Simulation summary

SevenNet-0 (machine-learned potential) predicts that a (001)-oriented YAgS2 surface (P-421m) (12.2 Å thin film) has an E_surf of 0.50 J/m^2.

r2SCAN gives the (100) surface of BaMg5Ga2 (Immm) (11.2 Å film) an E_surf of 0.84 J/m^2.

r2SCAN predicts that a (001)-oriented Ni6AuZn5 surface (P2/m) (12.5 Å thin film) (remark: doubtful: the cells may differ in a second way, such as a distortion that only some of them made, so their differences needn't come from the stated change) has an E_surf of 1.72 J/m^2.

PET-OMat-S (machine-learned potential) predicts that a (110)-oriented VCrIrSi surface (F-43m) (4.1 Å thin film) has an E_surf of 2.00 J/m^2.